Computed values

W2Cr5V (C2) by RPA@r²SCAN → ΔE_mix vs. Immm V3W and Immm Cr3W -39.97 meV per atom